1. V_O near the SiO2/polar-face 4H-SiC interface (model 3), 1.1 Å into the amorphous SiO2 from interface 1, the Si face (0001) of 4H-SiC against SiO2, site bonded to 2 Si: HSE (remark: one site in one model; one charge is only metastable; this method missed its lab check) defect level (0/-1) above EV of 4H-SiC 3.54 eV, 0/-1 charge-transition level with respect to the 4H-SiC CBM, positive below it -0.41 eV, trap energy ET − EV for the 0/-1 transition, with respect to the a-SiO2 valence band 6.10 eV, (0/-1) charge transition level below the CBM of amorphous SiO2 1.37 eV